Q: What does r2SCAN+rVV10 give for one Li atom on free-standing graphene with a N-substituted C monovacancy (3 N atoms replacing the rim atoms) (where it lands)?
A: The Bader effective charge of Li, positive for electron loss is 0.88 e, the atomic moment of lithium by Hirshfeld analysis is 0.00 μB, the net spin magnetization is 0 μB and the r_min(Li–N) is 1.82 Å.

Task: estimate the r2SCAN+rVV10 result for Li adatom on free-standing 1H-MoSe2 monolayer with a MoSe_3 vacancy cut from the upper face, one Mo removed with three of its Se neighbours (where it lands from above).
Answer: Bader effective charge of Li, positive for electron loss 0.88 e, atomic moment of lithium by Hirshfeld analysis 0.02 μB, net spin magnetization 1 μB, r_min(Li–Se) 2.44 Å and r_min(Li–Mo) 2.80 Å

Task: estimate the r2SCAN result for Li on Zn's site next to interstitial H in InGaZnO4 in P2/m (Ga and Zn ordered in rows, charge 0, atom: Li with 1 H at 1.82 Å and 5 O at 1.89 to 2.19 Å, part of the defect).
Answer: ground-state partial charge on lithium from Bader analysis 0.86 e

Q: What does r2SCAN give for interstitially incorporated Li in amorphous Si3N4 (charge +1, mean over cells) (remark: a learned potential made the glass; the guest binds to a flaw of the glass in some cells)?
A: The Bader charge on the lithium (Li) atom before migration is 0.89 e, the M_tot at the migration IS is 0 μB, the Li nearest-neighbor distance before migration is 1.93 Å and the strain energy of the amorphous host at the initial state of the hop is 0.34 eV.

Task: estimate the r2SCAN result for Ir-site Li at the (111) ISF in Ir in Fm-3m.
Answer: lithium Bader net charge at the nearest site to the fault plane 0.85 e, nearest-neighbor distance of Li on the site nearest the fault plane 2.696 Å, net atomic charge of Li from Bader analysis, far from the fault 0.85 e, shortest interatomic distance to Li at a site far from the fault 2.696 Å and relaxation volume far from the fault -2.7 Å³

Task: estimate the r2SCAN result for an Li atom occupying an Ta site in amorphous Ta36Si14N50 (mean over sites) (remark: a learned potential made the glass).
Answer: Bader effective charge of Li, positive for electron loss 0.87 e, atomic volume of Li from Bader analysis 2.9 Å³, local moment on the Li atom 0.0 μB and dNN of Li 1.98 Å

Q: What does rev-vdW-DF2 give for Li adatom on a free-standing 1H-NbS2 monolayer containing a single top-layer S vacancy (where it lands from below)?
A: The Bader effective charge of Li, positive for electron loss is 0.90 e, the atomic moment of lithium by Hirshfeld analysis is 0.00 μB, the net spin magnetization is 0 μB and the r_min(Li–S) is 2.36 Å.

Task: estimate the r2SCAN result for an extra Li atom in fluorosilicate glass (SiOF) with 7% F (charge +1, mean over cells) (remark: the glass is a bond-switching model).
Answer: Bader charge of lithium (Li) at the saddle point of the diffusion hop 0.92 e, total magnetisation at the diffusion saddle point 0 μB, distance from Li to its nearest atom at the transition state of migration 1.92 Å and deformation energy of the glass at the diffusion transition state 0.61 eV

Q: What does r2SCAN give for interstitially incorporated Li in amorphous Si2N2O (charge 0, mean over cells) (remark: a learned potential made the glass; an electronic state is unsure; the guest binds to a flaw of the glass in some cells; charge or spin leaves the guest in some cells)?
A: The Bader charge on the lithium (Li) atom before migration is 0.92 e, the M_tot at the migration IS is 1 μB, the Li nearest-neighbor distance before migration is 1.89 Å and the strain energy of the amorphous host at the initial state of the hop is 2.40 eV.

Q: What does r2SCAN give for an extra Li atom in amorphous TiN (relaxed from the largest voids, mean over sites) (remark: a learned potential made the glass)?
A: The Bader partial charge of lithium at rest, not at the saddle point is 0.86 e, the QTAIM atomic volume of Li at the equilibrium position is 3.0 Å³, the μ(Li) at the equilibrium site is 0.0 μB and the nearest-neighbour distance from Li at its equilibrium position is 1.97 Å.

Task: estimate the rev-vdW-DF2 result for Li single atom on pristine 1H-phase TaS2 monolayer, free-standing (where it lands).
Answer: Bader effective charge of Li, positive for electron loss 0.90 e, atomic moment of lithium by Hirshfeld analysis 0.00 μB, net spin magnetization 0 μB, r_min(Li–S) 2.41 Å and r_min(Li–Ta) 3.06 Å

Task: estimate the r2SCAN result for an extra Li atom in amorphous Y2Si2O7 (charge +1, mean over cells) (remark: a learned potential made the glass).
Answer: Bader charge on the lithium (Li) atom before migration 0.91 e, M_tot at the migration IS 0 μB, Li nearest-neighbor distance before migration 1.87 Å and strain energy of the amorphous host at the initial state of the hop 0.54 eV